Formula	Symmetry	Case	expt.	Method	Remark	Result
Cs5AgO2Te	P4/mmm	-	-	GAM	-	CBM effective mass 0.47 m_e
CdGeAs2	I-42d	lattice parameters set to ZnGeAs2 values	unstrained CdGeAs2 (I-42d): band gap 0.53 eV	PBEsol+D3(BJ)	-	calculated band-gap energy 0.53 eV
B2 MnPd	-	biaxially strained by +1.2% in the (001) plane	-	GGA-PBEsol	not the ground state; doubtful	avg. Fermi velocity vF 5.239 10⁵ m/s; E(ε) − E(0) -3.510 meV atom⁻¹
TaMoRu3Ag3	P-6m2	-	-	r2SCAN meta-GGA	-	volume per atom 15.3 Å^3/atom
laitakarite (Bi4Se3)	-	[1-100] axis strained by -4.5%, remaining dimensions unchanged	-	GFN1-xTB (tight binding)	-	E(ε) − E(0) 25.80 meV atom⁻¹; axial stress under uniaxial loading (tensile positive) -6.992 GPa
Ga5PAsSb3	R3m	+1% uniaxial strain along [11-20]	-	PET-OMat-S (machine-learned potential)	-	E(ε) − E(0) 0.617 meV atom⁻¹; axial stress under uniaxial loading (tensile positive) 0.750 GPa
Cd4Zn2STe5	P3m1	-	-	r2SCAN+D3(BJ)-ATM	-	CBM effective mass 0.14 m_e
SnGe2Si2C	P1	-	-	PET-OMAD-S (machine-learned potential)	-	heat of formation 0.22 eV/atom
CuNiSi4	R-3m	-	-	GGA-PBEsol	-	bulk modulus K 138 GPa
Sc2YAl2N5	R3m	biaxially strained by -1.5% in the (0001) plane	-	r2SCAN meta-GGA	-	volume per atom 10.5 Å^3/atom
HfNb2Te6	P-31m	-	-	HISS	doubtful: it includes the strain energy of another functional's geometry	E_mix (ref. HfTe2 and NbTe2, both P-3m1) 47.81 meV atom⁻¹
Ra2MgSeO6	Fm-3m	-	-	r2SCAN meta-GGA	doubtful	hole effective mass mh* harmonically averaged over directions 2.343 m_e
Sc2Te3	C2/c	external pressure of 2 GPa	-	GGA-PBEsol	-	density of electronic states g(E) within roughly 0.2 eV on either side of the Fermi level 0.108 states/eV per atom
HfSnS4	C2/m	-	-	HSE06+D3(BJ)	-	heat of formation -1.19 eV/atom
RuAuZn2	Fm-3m	-	-	PET-MAD-S 1.6 (machine-learned potential)	-	volume per atom 14.1 Å^3/atom
MoFeIr2	I-4m2	-	-	GGA-PBEsol	-	bulk modulus K 343 GPa
Ga3AlN3Sb	R3m	-	-	GGA-PBEsol	-	heat of formation -0.11 eV/atom
NiCuS2	P-4m2	-	-	rVV10	-	volume per atom 17.5 Å^3/atom
Ti5WC3	P3m1	-	-	GGA-PBEsol	-	volume per atom 12.7 Å^3/atom
Cd3HgS2Te2	P3m1	at 6 GPa	-	GGA-PBEsol	-	volume per atom 26.7 Å^3/atom
TiMoS3Se	Cm	lattice parameters set to TiZrS3Se values	-	r2SCAN+rVV10	-	density of electronic states g(E) within roughly 0.2 eV on either side of the Fermi level 0.302 states/eV per atom; spin polarization near EF 98.84 %; max. atomic spin moment ms 1.548 μB
YNbS4	I4_1/a	-	-	r2SCAN meta-GGA	-	volume per atom 22.9 Å^3/atom
BeCu2GeTe4	I-42m	lattice parameters set to BeCu2SiTe4 values	-	r2SCAN meta-GGA	without LO-TO splitting	highest optical phonon frequency at Γ 471 cm⁻¹
Ti2SSe3	P-3m1	-	-	vdW-DF-cx	-	volume per atom 20.6 Å^3/atom
BaAgZnGa2	I-4m2	-	-	GGA-PBEsol	-	ρ × λ parallel to the c axis 13.83 10⁻¹⁶ Ω m²
Zr2TiCu	P4_2/mmc	-	-	GGA-PBEsol	-	bulk modulus K 115 GPa
Zn4SSe2Te	I-4	-	-	DFT-LDA	doubtful: it includes the strain energy of another functional's geometry	heat of formation -0.63 eV/atom
GdHBr2	P63/mmc	-	-	rVV10	-	lowest optical phonon frequency at Γ (imaginary shown as negative) 18.73 cm⁻¹
SrCaO2	Pnma	-	-	r2SCAN+D3(BJ)-ATM	-	CBM effective mass 0.61 m_e
BaZrPt	P4/nmm	-	-	MACE-MPA-0 (machine-learned potential)	without LO-TO splitting	highest optical phonon frequency at Γ 176 cm⁻¹
Sn3Cu2In	P-6m2	-	-	GGA-PBEsol	without LO-TO splitting	highest optical phonon frequency at Γ 180 cm⁻¹
TiNiSi4	P4/mmm	-	-	GGA-PBEsol	-	lowest optical phonon frequency at Γ (imaginary shown as negative) 214.1 cm⁻¹; e-ph resistivity at room temperature (I ∥ ab) 16.69 μΩ-cm; c-axis electron-phonon resistivity at room temperature 12.71 μΩ-cm; λep 0.247; electron mean free path (EMFP) at room temperature 11.06 nm